crystal, symmetry, case, functional, remark, result
RhTeBr, "C2/m, #12", -, PET-OMAD-S+D3(BJ) (machine-learned potential), doubtful: it relaxed to a cell whose proportions differ from the given one's by over 8%, formation energy from the elements -0.5 eV per atom
Hf₂SnGeO₈, "Cmm2, #35", "neutral antisite Sn on the Ge sublattice, 48-atom cell, from the pure elements", DFT (PBEsol), -, E_form -0.1 eV